β-CdIn₂Se₄ (space group I4̄) by r²SCAN → lattice constant a 5.942 Å, lattice constant c 11.66 Å [experiment: a = 5.81 Å (β, 300 K)]
Fe₂Co₃ (space group I4/mmm), substitutional Zn on the Fe site, doped with 10% zinc by PBE → lattice constant a 2.834 Å, lattice constant c 14.19 Å, mean distance from the doped site to its 8 nearest neighbours 2.495 Å, change in volume per atom 0.254 %